DFT results

NiVAsO6 in Cc was studied in HSE06, where its calculated band gap equals 3.48 eV.

Within PBE, cubic strontium zirconate in Pm-3m is found to have a calculated band gap of 3.33 eV.